{"compound": "CdSO4·H2O", "space_group": "P21/c", "system": "O-site Cl, 4e site at (0.28, 0.1, 0.23), most favorable growth conditions for the defect", "method": "r2SCAN with HSE06 band edges", "formation energy (E_F = E_g/2) [eV]": 1.50}